Computed values

* ScZrN (P-6m2, no. 187): r²SCAN Im ε_inter at ħω = 0.5 eV 52, Im ε_inter at ħω = 0.75 eV 38, Im ε_inter at ħω = 1 eV 34, Im ε_inter at ħω = 1.25 eV 30, Im ε_inter at ħω = 1.5 eV 17, Im ε_inter at ħω = 2 eV 18
* CaCuGa (C2/m): r²SCAN volume-specific absorption cross-section σ_abs/V of a small sphere in H₂O (400–700 nm) 21 μm²/μm³, volume-specific absorption cross-section σ_abs/V of a small sphere in H₂O (700–1350 nm) 5.3 μm²/μm³
* lithium terbium tetraphosphate (LiTbP4O12) (C2/c, no. 15): HSE06 (remark: 4f levels left out) calculated minimum direct energy gap 8.13 eV
* Ag2HfF8 (P-3m1, no. 164): r²SCAN occupation n_4d per Ag atom 9.3, band center ε_4d − E_VBM of occupied Ag states -1.81 eV, occupation n_5d per Hf atom 1.4, band center ε_5d − E_VBM of occupied Hf states -3.66 eV, occupation n_2p per F atom 5.6, band center ε_2p − E_VBM of occupied F states -2.60 eV
* Cu2MnSiSe4 (Pmn21): r²SCAN band center ε_4p − E_VBM of occupied Se states -3.79 eV
* Hf3Zr3IrBi2 (P-62m, no. 189): r²SCAN Hf 5d partial density of states at the Fermi level per eV per Hf atom 0.65, Zr 4d partial density of states at the Fermi level per eV per Zr atom 0.82, Ir 5d partial density of states at the Fermi level per eV per Ir atom 0.34, Bi 6s partial density of states at the Fermi level per eV per Bi atom 0.006, Bi 6p partial density of states at the Fermi level per eV per Bi atom 0.044
* Pd7Pt3 (C2/m, no. 12): r²SCAN density of states at the Fermi level 1.47 per eV per atom
* Sc3ZrCo8 (R3m, no. 160): r²SCAN mean Bader charge on scandium atoms 1.47 e, mean Bader charge on zirconium atoms 1.40 e, mean Bader charge on cobalt atoms -0.73 e